Calculated properties

Crystal  Symmetry  Functional  Volume [Å³ per atom]
BiScK<sub>2</sub>Te<sub>4</sub>  P2/m, No. 10  LDA  32.7
HgSnS  P3m1  r2SCAN  27.2